With PBEsol, we obtain for ordered ZnSe0.5Te0.5 in #31 a unit cell dimension a of 4.133 angstrom, a b-axis length of 7.158 angstrom, a lattice parameter c of 6.782 angstrom, a calculated density of 5.583 g/cc, an average nearest-neighbour interatomic distance of 2.487 angstrom and a minimum interatomic distance of 2.440 angstrom. Calculations on Bi_Cd in ordered Zn0.5Cd0.5Te in #115 (dopant: Bi, 12.5%) with LDA (remark: doubtful) yield a net spin magnetic moment per cell of 0.249 μB and a maximum spin magnetic moment on a single atom of 0.107 μB. With PBEsol, we obtain for the (110) surface of PtS2 in Pa-3 (10.3 Å film) a surface energy of 0.40 J/m2. With PW91, we obtain for Zn2Ca3SrN4 in #38 a calculated band-gap energy of 0.77 eV.